Sr$_{2}$Bi$_{2}$Se$_{5}$ (P$\bar{3}$m1)
functional: vdW-DF-cx
net magnetic moment: 0.00 μB per atom

Ta4FeGa (P4/mmm)
functional: DFT (r2SCAN)
net magnetic moment: 0.00 μB per atom

Gd$_{2}$Cu$_{2}$Sn (P4/mbm)
functional: DFT (r2SCAN)
net magnetic moment: 3.11 μB per atom

Ta2Se (P63/mmc)
functional: r²SCAN+rVV10
net magnetic moment: 0.00 μB per atom

Mg$_{3}$Mn$_{5}$O$_{4}$(BO$_{3}$)$_{4}$ (P1)
functional: DFT (r2SCAN)
remark: the magnetic order is undecided
net magnetic moment: 0.18 μB per atom

Ca3In4O9 (Cmm2)
functional: hybrid DFT (HSE06)
net magnetic moment: 0.00 μB per atom

Pt$_{5}$Se$_{4}$ (P2$_{1}$/c)
functional: DFT (r2SCAN)
net magnetic moment: 0.00 μB per atom

disilicon dinitride oxide (Si$_{2}$ON$_{2}$) (Cmc2$_{1}$)
functional: optB86b-vdW
net magnetic moment: 0.00 μB per atom

MgFeGe$_{2}$O$_{6}$ (C2/c)
functional: r²SCAN+U
net magnetic moment: 0.00 μB per atom

Ba$_{2}$Al (C2/m)
functional: optB86b-vdW
net magnetic moment: 0.00 μB per atom

Zr$_{3}$TiGe$_{4}$O$_{12}$ (Pm)
functional: hybrid DFT (HSE06)
net magnetic moment: 0.00 μB per atom

ZrNbN (P4/nmm)
functional: DFT (PBEsol)
net magnetic moment: 0.00 μB per atom

Sc$_{4}$As$_{2}$O$_{9}$ (P1)
functional: r²SCANh
net magnetic moment: 0.00 μB per atom

PbSb2O6-type CaSb2O6 (P-31m)
functional: r²SCANh
net magnetic moment: 0.00 μB per atom

MgZnS2 (Pmn21)
functional: DFT (r2SCAN)
net magnetic moment: 0.00 μB per atom

ZnAl2Te4 (I-4)
functional: hybrid DFT (HSE06)
net magnetic moment: 0.00 μB per atom

CoGa$_{3}$ (P4$_{2}$/mnm)
functional: revTPSS
net magnetic moment: 0.00 μB per atom

Ti$_{4}$CuO$_{2}$ (Cmcm)
functional: DFT (r2SCAN)
net magnetic moment: 0.00 μB per atom

Y$_{2}$FeC$_{2}$ (C2/m)
functional: DFT (r2SCAN)
net magnetic moment: 0.00 μB per atom

Co$_{3}$GaAl$_{3}$ (R$\bar{3}$m)
functional: DFT (r2SCAN)
remark: the magnetic order is undecided
net magnetic moment: 0.00 μB per atom

KNa2AuO2 (Pnnm)
functional: DFT (r2SCAN)
net magnetic moment: 0.00 μB per atom

SrIrIn$_{2}$ (Cmcm)
functional: DFT (r2SCAN)
net magnetic moment: 0.00 μB per atom

TiSn$_{9}$O$_{20}$ (C2/m)
functional: hybrid DFT (HSE06)
net magnetic moment: 0.00 μB per atom

X2-Dy$_{2}$SiO$_{5}$
functional: PBE0
remark: 4f moments left out
net magnetic moment: 0.00 μB per atom